r2SCAN run on rhombohedral LiRuO3 [R-3c, #167] finished: formation energy = -1.40 eV/atom
WC run on orthorhombic PtAu3 [Pmmm, #47] finished: theoretical band gap = 0.00 eV
PBEsol run on trigonal InGa3P3Sb [P3m1, #156] finished: bulk modulus = 67 GPa
r2SCAN run on monoclinic TiVSi4 [C2/m, #12], (001) slab, d_slab = 7.1 Å finished: density of states within about 0.2 eV of the Fermi level = 0.358 states/eV per atom
r2SCAN run on monoclinic Na2BiInSe4 [P2/m, #10], neutral Na vacancy (V_Na) (site 2 of 2), 32-atom host supercell (remark: doubtful: the moment doesn't fit the electron count, so bands are partly filled on this k-mesh) finished: net spin moment of the cell = 0.560 μB, largest spin moment on one atom = 0.045 μB
GAM run on trigonal Ga3PAs2 [P3m1, #156] finished: theoretical widest gap near the Fermi level = 0.480 eV, theoretical gap between filled and empty levels = 0.480 eV
rVV10 run on NbSe2 [P63/mmc], Sc substituting for Nb (site 2 of 2), 1 in 12 finished: density of states within about 0.4 eV of the Fermi level = 0.625 states/eV per atom
BLYP+D3 run on monoclinic Cd3HgS3Se [Cm, #8], Cu replacing Hg (Cu_Hg), 1 out of 4 (remark: doubtful) finished: net spin moment of the cell = 0.473 μB, largest spin moment on one atom = 0.148 μB
PBEsol run on orthorhombic La2Pd4AgSb3 [C222, #21], As replacing Sb (As_Sb) (5-fold site), 1 out of 9 finished: substitution energy = -0.14 eV
MACE-MPA-0 (machine-learned potential) run on trigonal NiAgCu2Al6 [P3m1, #156], Au replacing Ni (Au_Ni), 1 out of 4 finished: substitution energy = 0.85 eV
EV93 run on monoclinic La6Te3SeS2 [C2/m, #12] finished: density of states within about 0.4 eV of the Fermi level = 0.574 states/eV per atom
PBEsol run on cubic ordered Ta0.75Nb0.25Co3 [Im-3m, #229] finished: volume = 11.5 Å³/atom
BEEF-vdW run on tetragonal ordered SrSe0.8Te0.2 [I4/m, #87], (001) slab, d_slab = 9.4 Å finished: ionization energy = 4.74 eV
HSE06 run on hexagonal silver(I) fluoride [P63/mmc, #194], (10-10) slab, d_slab = 13.2 Å (remark: doubtful: it includes the strain energy of another functional's geometry) finished: surface energy = 0.29 J/m2
PET-OMat-S (machine-learned potential) run on Mg7TiH16 [Fm-3m], neutral Mg interstitial, 24-atom cell, from the pure elements finished: formation energy = 3.90 eV
HSE06 run on monoclinic ordered MoSe1.6Te0.4 [Cm, #8], ultrathin sheet, 1-layer slab finished: electron affinity = 3.69 eV